Calculated properties

PBE gives a neutral In-on-B antisite (site 2 of 2) in InGaB2N4 (space group I-4) (32-atom cell, from the pure elements) (remark: doubtful: it includes the strain energy of another functional's geometry) a ΔE_f of 6.24 eV.

PET-OMat-S (machine-learned potential) predicts that a neutral vacant Br site (VBr) in rock salt rubidium bromide (32-atom host supercell, Br-rich regime) has a ΔE_f of 3.82 eV.

SevenNet-l3i5 (machine-learned potential) gives a neutral vacant Zn site (VZn) in tetragonal RbZn4As3 (space group P4/mmm) (32-site supercell, all Δμ = 0 relative to the elemental phases) a ΔE_f of 0.95 eV.

PBEsol gives a neutral vacant Si site (VSi) (site 3 of 8) in monoclinic GeSi2 (space group Cm) (24-atom host supercell, Si-rich regime) (remark: doubtful) a ΔE_f of 2.39 eV.

WC gives a neutral O interstitial defect (O_i) in trigonal Mg4Ta2Se9 (space group P-3c1) (30-site supercell, all Δμ = 0 relative to the elemental phases) (remark: doubtful: it includes the strain energy of another functional's geometry) a ΔE_f of -2.00 eV.

PBE predicts that a neutral H interstitial defect (H_i) in rhombohedral AlVC2 (space group R3m) (28-site supercell, all Δμ = 0 relative to the elemental phases) (remark: doubtful: it includes the strain energy of another functional's geometry) has a ΔE_f of 0.33 eV.

LDA predicts that a neutral W interstitial in W2Mo2Se5Te3 (space group Cm) (24-atom cell, from the pure elements) (remark: doubtful: it includes the strain energy of another functional's geometry) has a ΔE_f of 4.14 eV.

SevenNet-0 (machine-learned potential) predicts that a neutral Ta-on-Nb antisite in Ta3Nb2C5 (space group C2/m) (30-atom cell, from the pure elements) has a ΔE_f of -0.21 eV.

PBE predicts that a neutral vacant Ta site (VTa) (6-fold site) in rhombohedral HfTa2NbC3 (space group R3m) (28-site supercell, all Δμ = 0 relative to the elemental phases) has a ΔE_f of 5.39 eV.

PET-MAD-S 1.6 (machine-learned potential) gives a neutral Al vacancy (VAl) (site 1 of 2) in dhcp aluminium (space group P63/mmc) (36-site supercell, all Δμ = 0 relative to the elemental phases) a ΔE_f of 0.63 eV.

PBEsol gives a neutral vacant Si site (VSi) in rhombohedral Sn2Ge5Si (space group R3m) (32-site supercell, all Δμ = 0 relative to the elemental phases) a ΔE_f of 1.28 eV.

PBEsol predicts that a neutral vacant Hf site (VHf) in a sheet of Hf2SnS6 (27-site supercell, all Δμ = 0 relative to the elemental phases) has a ΔE_f of 6.97 eV.